First-principles data

## YCrO₃(001) [Pnma]/Si(110) [Fd3̄m]
r2SCAN+rVV10 results
W_sep: 2.18 J/m²
shortest nearest-neighbour distance across the interface: 1.75 Å
interface dipole potential step ΔV: -1.75 eV

## Nd₂S₃(101) [Pnma]/K₂Te(110) [Fm3̄m]
r2SCAN+rVV10 results
W_sep: 0.545 J/m²
shortest nearest-neighbour distance across the interface: 3.12 Å
interface dipole potential step ΔV: 0.121 eV

## GaAs(110) [F4̄3m]/SrTiO₃(110) [Pm3̄m]
r2SCAN+rVV10 results
W_sep: 1.17 J/m²
shortest nearest-neighbour distance across the interface: 1.96 Å
interface dipole potential step ΔV: 1.12 eV

## Fm-3m ZrC(100) on P212121 BaGeO3(001)
r2SCAN+rVV10 results
remark: this method failed a lab check: work of separation
W_sep: 0.784 J/m²

## LiI(100) [Fm3̄m]/CdSe(101̄0) [P6₃mc]
r2SCAN+rVV10 results
W_sep: 0.335 J/m²
shortest nearest-neighbour distance across the interface: 2.52 Å
interface dipole potential step ΔV: -0.620 eV

## MgF₂(110) [P4₂/mnm]/Bi₂Te₂Se(0001) [R3̄m]
r2SCAN+rVV10 results
W_sep: 0.210 J/m²
shortest nearest-neighbour distance across the interface: 2.95 Å
interface dipole potential step ΔV: -0.0256 eV

## P-3m1 ThCu2P2(0001) on P63/m Ca5P3O12F(11-20)
r2SCAN+rVV10 results
W_sep: 0.612 J/m²
shortest nearest-neighbour distance across the interface: 2.00 Å
interface dipole potential step ΔV: 1.02 eV

## Au(111) [Fm3̄m]/Sr₂ZnN₂(110) [I4/mmm]
r2SCAN+rVV10 results
remark: this method failed a lab check: work of separation
W_sep: 1.28 J/m²

## W₂C(010) [Pbcn]/BeSiN₂(010) [Pna2₁]
r2SCAN+rVV10 results
remark: this method failed a lab check: work of separation
W_sep: 4.01 J/m²

## RbLuS₂(0001) [R3̄m]/GaP(110) [F4̄3m], coincidence cell 3
r2SCAN+rVV10 results
W_sep: 0.309 J/m²
shortest nearest-neighbour distance across the interface: 3.33 Å
interface dipole potential step ΔV: -3.05 eV

## YB₁₂(100) [Fm3̄m]/La₂TiO₅(100) [Pnma], coincidence cell 3
r2SCAN+rVV10 results
remark: this method failed a lab check: work of separation
W_sep: 1.80 J/m²

## Ta₂Ni(110) [I4/mcm]/Cu₂GeTe₃(010) [Imm2]
r2SCAN+rVV10 results
W_sep: 3.01 J/m²
shortest nearest-neighbour distance across the interface: 2.53 Å
junction contact potential: -0.629 eV